Calculated properties

formula, symmetry, case, theory, energy relative to the unstrained cell [meV/atom], "mean in-plane stress, positive in tension [GPa]"
orthorhombic perovskite KNbO3, -, "biaxial ε_∥ = -1.2%, (001) plane", WC, 4.245, -4.420
Na2LaO6I, R-3, "biaxial ε_∥ = -1%, (11-20) plane", r2SCAN+rVV10, 1.576, -1.873